Calculated properties

crystal & symmetry & theory & result \\
\hline
LaAg(IO3)4 & Cc & r²SCAN+rVV10 & n(I 5p) per atom summed over filled states 2.2; VBM-referenced center of mass of the occupied I 5p partial DOS -5.85 eV; n(O 2p) per atom summed over filled states 4.8; VBM-referenced center of mass of the occupied O 2p partial DOS -3.16 eV \\
HgCrSbCl$_{6}$ & #149 & r²SCAN+U+rVV10 & n(Sb 5p) per atom summed over filled states 1.9; n(Cl 3p) per atom summed over filled states 5.4; VBM-referenced center of mass of the occupied Cl 3p partial DOS -3.30 eV \\
Ti$_{4}$NiZn$_{5}$ & #123 & DFT-r2SCAN & n(Ti 3d) per atom summed over filled states 3.2; occupied Ti 3d band center relative to the Fermi level -1.50 eV; n(Ni 3d) per atom summed over filled states 9.1; occupied Ni 3d band center relative to the Fermi level -1.78 eV; n(Zn 3d) per atom summed over filled states 9.9; occupied Zn 3d band center relative to the Fermi level -7.28 eV \\
HfZrPd$_{2}$Cu$_{2}$In$_{2}$ & #115 & DFT-r2SCAN & n(Hf 5d) per atom summed over filled states 3.1; occupied Hf 5d band center relative to the Fermi level -2.58 eV; n(Zr 4d) per atom summed over filled states 3.1; occupied Zr 4d band center relative to the Fermi level -2.33 eV; n(Pd 4d) per atom summed over filled states 9.2; occupied Pd 4d band center relative to the Fermi level -3.63 eV \\
C$_{16}$H$_{11}$Cl$_{2}$NOS & #2 & r²SCAN+rVV10 & n(N 2p) per atom summed over filled states 3.7; VBM-referenced center of mass of the occupied N 2p partial DOS -6.10 eV; n(S 3p) per atom summed over filled states 3.9; VBM-referenced center of mass of the occupied S 3p partial DOS -3.02 eV; n(Cl 3p) per atom summed over filled states 5.0; VBM-referenced center of mass of the occupied Cl 3p partial DOS -3.56 eV \\
Rb3K3Bi2 & P3m1 & r²SCAN+rVV10 & n(Bi 6p) per atom summed over filled states 4.7; VBM-referenced center of mass of the occupied Bi 6p partial DOS -0.37 eV \\
Ca$_{3}$Co$_{2}$Si$_{4}$O$_{14}$ & #15 & r²SCAN+U & n(Co 3d) per atom summed over filled states 6.9; VBM-referenced center of mass of the occupied Co 3d partial DOS -3.94 eV; n(Si 3p) per atom summed over filled states 0.9; VBM-referenced center of mass of the occupied Si 3p partial DOS -5.36 eV; n(O 2p) per atom summed over filled states 5.2; VBM-referenced center of mass of the occupied O 2p partial DOS -3.49 eV \\
Y$_{5}$FeAu$_{2}$ & #55 & DFT-r2SCAN & n(Y 4d) per atom summed over filled states 2.1; occupied Y 4d band center relative to the Fermi level -1.62 eV; n(Fe 3d) per atom summed over filled states 7.0; occupied Fe 3d band center relative to the Fermi level -1.48 eV; n(Au 5d) per atom summed over filled states 9.6; occupied Au 5d band center relative to the Fermi level -5.08 eV \\
ZrNiIrSn & #216 & DFT-r2SCAN & n(Zr 4d) per atom summed over filled states 3.1; occupied Zr 4d band center relative to the Fermi level -3.24 eV; n(Ni 3d) per atom summed over filled states 9.0; occupied Ni 3d band center relative to the Fermi level -1.76 eV; n(Ir 5d) per atom summed over filled states 8.1; occupied Ir 5d band center relative to the Fermi level -3.26 eV \\
Ta$_{3}$MnAl$_{2}$C & #227 & DFT-r2SCAN & n(Ta 5d) per atom summed over filled states 4.0; occupied Ta 5d band center relative to the Fermi level -2.90 eV; n(Mn 3d) per atom summed over filled states 5.8; occupied Mn 3d band center relative to the Fermi level -2.61 eV; n(Al 3p) per atom summed over filled states 2.5; occupied Al 3p band center relative to the Fermi level -3.50 eV \\
Sr$_{2}$NBr & #194 & r²SCAN+rVV10 & n(N 2p) per atom summed over filled states 4.9; VBM-referenced center of mass of the occupied N 2p partial DOS -0.32 eV; n(Br 4p) per atom summed over filled states 5.7; VBM-referenced center of mass of the occupied Br 4p partial DOS -4.19 eV \\
TlCuNpTe$_{3}$ & #63 & r²SCAN+rVV10 & n(Tl 6s) per atom summed over filled states 1.9; VBM-referenced center of mass of the occupied Tl 6s partial DOS -4.75 eV; n(Tl 6p) per atom summed over filled states 1.1; n(Cu 3d) per atom summed over filled states 9.8; VBM-referenced center of mass of the occupied Cu 3d partial DOS -2.14 eV; n(Np 6d) per atom summed over filled states 2.5 \\